DFT results

According to PBE0-D3(BJ), gaseous SiCl3(iPr-amd) (iPr-amd: N,N'-diisopropylacetamidinato) has a shortest Si-Cl bond in the coordination sphere of the central atom of 2.077 Å, a longest silicon-chlorine distance from centre to ligand of 2.127 Å, a shortest Si-N bond in the coordination sphere of the central atom of 1.797 Å, a longest silicon-nitrogen distance from centre to ligand of 1.963 Å, an intrinsic atomic orbital partial charge on the central silicon of 1.21 e and a Bader charge of the central Si atom of 3.01 e.

According to ωB97X-D3(BJ), gaseous SiCl3(OPh) (name: trichloro(phenoxy)silane) has a shortest Si–Cl bond length (central atom to ligand) of 2.014 Å, a center-to-ligand d_max(Si–Cl) of 2.024 Å, a Si–O distance of 1.619 Å, a Cl-Si-Cl bond angle (min.) of 108 deg, a largest ∠Cl–Si–Cl of 110 deg and a θ_min(Cl–Si–O) of 107 deg.

At the ωB97X-D3(BJ) level, gaseous SiCl3(NEtMe) (name: trichloro(ethylmethylamino)silane) shows a shortest Si–Cl bond length (central atom to ligand) of 2.030 Å, a center-to-ligand d_max(Si–Cl) of 2.044 Å, a Si–N distance of 1.683 Å, a Cl-Si-Cl bond angle (min.) of 106 deg, a largest ∠Cl–Si–Cl of 109 deg and a θ_min(Cl–Si–N) of 110 deg.

According to ωB97X-D3(BJ), gaseous SiCl2(NEt2)⁻ (singlet, anion of: dichloro(diethylamido)silicon) has a shortest Si–Cl bond length (central atom to ligand) of 2.222 Å, a center-to-ligand d_max(Si–Cl) of 2.251 Å, a Si–N distance of 1.764 Å, a Cl–Si–Cl interatomic angle of 94 deg, a θ_min(Cl–Si–N) of 98 deg and a largest Cl–Si–N bond angle of 99 deg.

At the PBE0-D3(BJ) level, gaseous SiCl2(thf) (thf: tetrahydrofuran) shows a shortest Si-Cl bond in the coordination sphere of the central atom of 2.128 Å, a longest silicon-chlorine distance from centre to ligand of 2.155 Å, a r(Si-O) between the central atom and the ligand of 1.972 Å, an intrinsic atomic orbital partial charge on the central silicon of 0.53 e and a Bader charge of the central Si atom of 1.55 e.

According to PBE0-D3(BJ), gaseous SiCl4(NCMe) (NCMe: acetonitrile) has a shortest Si-Cl bond in the coordination sphere of the central atom of 2.011 Å, a longest silicon-chlorine distance from centre to ligand of 2.024 Å, a r(Si-N) between the central atom and the ligand of 3.934 Å, an intrinsic atomic orbital partial charge on the central silicon of 1.13 e and a Bader charge of the central Si atom of 2.96 e.

At the ωB97X-D3(BJ) level, gaseous SiCl3(NiPr2) (name: trichloro(diisopropylamino)silane) shows a shortest Si–Cl bond length (central atom to ligand) of 2.033 Å, a center-to-ligand d_max(Si–Cl) of 2.045 Å, a Si–N distance of 1.678 Å, a Cl-Si-Cl bond angle (min.) of 105 deg, a largest ∠Cl–Si–Cl of 107 deg and a θ_min(Cl–Si–N) of 112 deg.

According to PBE0-D3(BJ), gaseous SiCl2(OMe2) has a shortest Si-Cl bond in the coordination sphere of the central atom of 2.124 Å, a longest silicon-chlorine distance from centre to ligand of 2.140 Å, a r(Si-O) between the central atom and the ligand of 2.028 Å, an intrinsic atomic orbital partial charge on the central silicon of 0.54 e and a Bader charge of the central Si atom of 1.55 e.

According to ωB97X-D3(BJ), gaseous SiCl4⁺ (doublet, cation of: silicon tetrachloride) has a shortest Si–Cl bond length (central atom to ligand) of 1.961 Å, a center-to-ligand d_max(Si–Cl) of 2.084 Å, a Cl-Si-Cl bond angle (min.) of 79 deg and a largest ∠Cl–Si–Cl of 118 deg.

At the ωB97X-D3(BJ) level, gaseous SiCl4(PMe3)⁻ (doublet, anion of: tetrachloro(trimethylphosphine)silicon) shows a shortest Si–Cl bond length (central atom to ligand) of 2.144 Å, a center-to-ligand d_max(Si–Cl) of 2.321 Å, a Si–P distance of 2.480 Å, a Cl-Si-Cl bond angle (min.) of 95 deg, a largest ∠Cl–Si–Cl of 164 deg and a θ_min(Cl–Si–P) of 83 deg.

According to ωB97X-D3(BJ), gaseous SiCl3(dmae)⁻ (doublet, anion of: trichloro(2-dimethylaminoethoxy)silane) has a shortest Si–Cl bond length (central atom to ligand) of 2.128 Å, a center-to-ligand d_max(Si–Cl) of 2.304 Å, a Si–O distance of 1.669 Å, a Si–N distance of 2.892 Å, a Cl-Si-Cl bond angle (min.) of 96 deg and a largest ∠Cl–Si–Cl of 159 deg.

According to ωB97X-D3(BJ), gaseous SiCl3(NCO)⁻ (doublet, anion of: trichloro(isocyanato)silane) has a shortest Si–Cl bond length (central atom to ligand) of 2.106 Å, a center-to-ligand d_max(Si–Cl) of 2.246 Å, a Si–N distance of 1.754 Å, a Cl-Si-Cl bond angle (min.) of 98 deg, a largest ∠Cl–Si–Cl of 158 deg and a θ_min(Cl–Si–N) of 95 deg.

At the PBE0-D3(BJ) level, gaseous SiCl3(OH) shows a shortest Si-Cl bond in the coordination sphere of the central atom of 2.017 Å, a longest silicon-chlorine distance from centre to ligand of 2.031 Å, a r(Si-O) between the central atom and the ligand of 1.616 Å, an intrinsic atomic orbital partial charge on the central silicon of 1.33 e and a Bader charge of the central Si atom of 3.06 e.

At the ωB97X-D3(BJ) level, gaseous SiCl3(dmp) (name: trichloro(3-dimethylaminopropyl)silane) shows a shortest Si–Cl bond length (central atom to ligand) of 2.037 Å, a center-to-ligand d_max(Si–Cl) of 2.061 Å, a Si(center)–C(ligand) distance of 1.856 Å, a Si–N distance of 3.050 Å, a θ_min(C–Si–Cl) of 104 deg and a largest C–Si–Cl bond angle of 117 deg.

At the PBE0-D3(BJ) level, gaseous SiCl3(NMe2) shows a shortest Si-Cl bond in the coordination sphere of the central atom of 2.035 Å, a longest silicon-chlorine distance from centre to ligand of 2.049 Å, a r(Si-N) between the central atom and the ligand of 1.685 Å, an intrinsic atomic orbital partial charge on the central silicon of 1.23 e and a Bader charge of the central Si atom of 3.01 e.